Computed values

## tetragonal KMnF3 (potassium manganese fluoride) [I4/mcm], Mn-site Fe (FeMn), 1 in 8
DFT-r2SCAN results
unit-cell edge length a: 5.857 Å
c-axis lattice parameter: 8.387 Å
average distance from the dopant site to its 6 nearest neighbors: 2.063 Å
ΔV_atom/V_atom: -0.619 %

## rhombohedral In3Se4 [R-3m], In-site Cu (CuIn) (6-fold site), 1 in 12
r2SCAN+rVV10 results
unit-cell edge length a: 3.966 Å
c-axis lattice parameter: 38.13 Å
average distance from the dopant site to its 6 nearest neighbors: 2.722 Å
ΔV_atom/V_atom: -1.456 %

## trigonal Pu2O2S (plutonium(III) oxysulfide) [P-3m1], S-site N (NS), 1 in 6
DFT-PBEsol results
unit-cell edge length a: 3.792 Å
c-axis lattice parameter: 6.403 Å
average distance from the dopant site to its 6 nearest neighbors: 2.637 Å
ΔV_atom/V_atom: -3.079 %

## tetragonal CoPdZn6 [P4/mmm], Pd-site Pt (PtPd), 1 in 4
DFT-r2SCAN results
unit-cell edge length a: 3.867 Å
c-axis lattice parameter: 7.159 Å
average distance from the dopant site to its 12 nearest neighbors: 2.706 Å
ΔV_atom/V_atom: 1.779 %

## tetragonal Na2LiTaS4 [P-42m]
DFT-r2SCAN results
unit-cell edge length a: 6.867 Å
c-axis lattice parameter: 6.091 Å

## orthorhombic AlCoNiAg [Pmmm]
DFT-PBEsol results
unit-cell edge length a: 3.416 Å
b: 3.804 Å
c-axis lattice parameter: 3.862 Å
ρ: 8.354 g/cm^3
average nearest-neighbor distance: 2.556 Å
mean nearest-neighbour (NN) distance of silver for a coordination number of 12: 2.615 Å

## tetragonal ScVAu4 [P4/mmm], Au-site Ni (Ni_Au) (next to 5 Au, 4 Sc and 1 V), 1 in 16
DFT-r2SCAN results
unit-cell edge length a: 3.458 Å
c-axis lattice parameter: 8.598 Å
average distance from the dopant site to its 10 nearest neighbors: 2.784 Å
ΔV_atom/V_atom: -1.792 %

## cubic FrSnBr3 [Pm-3m], Sn-site Al (AlSn), 12.5% Al
DFT-r2SCAN results
unit-cell edge length a: 5.800 Å
average distance from the dopant site to its 6 nearest neighbors: 2.695 Å
ΔV_atom/V_atom: -2.811 %

## Ti5Si3 [P63/mcm], Sn substituting for Si, 1 in 12
DFT-r2SCAN results
unit-cell edge length a: 7.490 Å
c-axis lattice parameter: 5.146 Å
average distance from the dopant site to its 11 nearest neighbors: 2.809 Å
ΔV_atom/V_atom: 2.004 %

## tetragonal Sc4InGa2N7 [I4mm]
DFT-r2SCAN results
unit-cell edge length a: 3.175 Å
c-axis lattice parameter: 31.01 Å

## In6Ga2As5Sb3 [Pm], Te substituting for As (site 3 of 5), 1 in 10
DFT-r2SCAN results
unit-cell edge length a: 8.773 Å
b: 4.420 Å
c-axis lattice parameter: 12.43 Å
average distance from the dopant site to its 4 nearest neighbors: 2.926 Å
ΔV_atom/V_atom: 2.370 %

## YAgS2 [C2/m]
DFT-r2SCAN results
unit-cell edge length a: 14.92 Å
b: 4.029 Å
c-axis lattice parameter: 6.972 Å

## triclinic Cu2HgSiS2Se2 [P1]
DFT-r2SCAN results
unit-cell edge length a: 5.609 Å
b: 5.618 Å
c-axis lattice parameter: 6.575 Å
ρ: 5.764 g/cm^3
average nearest-neighbor distance: 2.278 Å
mean nearest-neighbour (NN) distance of silicon for a coordination number of 4: 2.225 Å

## MgCoZn11 [P-1]
DFT-r2SCAN results
unit-cell edge length a: 5.021 Å
b: 6.479 Å
c-axis lattice parameter: 6.656 Å

## hexagonal Cd2ZnS3 [P6_3mc], Zn-site Hg (HgZn), 1 in 6
DFT-r2SCAN results
unit-cell edge length a: 4.055 Å
c-axis lattice parameter: 20.04 Å
average distance from the dopant site to its 4 nearest neighbors: 2.599 Å
ΔV_atom/V_atom: 1.519 %

## rhombohedral KNa2Au3P2 [R-3m]
DFT-PBEsol results
unit-cell edge length a: 5.800 Å
c-axis lattice parameter: 18.73 Å
ρ: 6.738 g/cm^3
average nearest-neighbor distance: 2.668 Å
mean nearest-neighbour (NN) distance of sodium for a coordination number of 14: 3.367 Å